DFT results

With SOGGA, we obtain for a nanosheet of CrGaSe3 (Cmc21) (2 layers thick) a max. atomic spin moment ms of 2.961 μ_B.